| compound | symmetry | system | theory | result |
|---|---|---|---|---|
| Mn-Rh-Bi compound Mn3Rh4Bi | R-3m | transition: Curie | r2SCAN linear response, mean field | Curie temperature TC in the mean-field approximation (linear-response method) 688 K |
| Fe3O4 (iron oxide) | Imma | transition: Curie | PBE+U linear response, mean field | Curie temperature TC in the mean-field approximation (linear-response method) 849 K |
| Fe-Pt compound Fe7Pt | Im-3m | transition: Curie | PBE linear response, mean field | Curie temperature TC in the mean-field approximation (linear-response method) 1695 K |
| MoW2O2Br11 | P1 | transition: Curie | r2SCAN linear response | Curie temperature TC in the mean-field approximation (linear-response method) 560 K; spin-wave bandwidth (linear response) 121 meV |
| CaMnTc2O6 (calcium manganese technetium oxide) | R3 | transition: Curie | r2SCAN linear response | Curie temperature TC in the mean-field approximation (linear-response method) 745 K; θCW (linear response) -491 K; spin-wave bandwidth (linear response) 204 meV |
| Ti-Mn-Ir compound TiMnIr2 | Fm-3m | transition: Curie | r2SCAN linear response, mean field | Curie temperature TC in the mean-field approximation (linear-response method) 419 K |
| Eu2NBr | P63/mmc | transition: Curie | the spins' linear response (PBE+U, then mean field) | Curie temperature TC in the mean-field approximation (linear-response method) 120 K; θCW (linear response) 120 K |
| LuMnNi4 | F-43m | transition: Curie | PBE linear response, mean field | Curie temperature TC in the mean-field approximation (linear-response method) 349 K |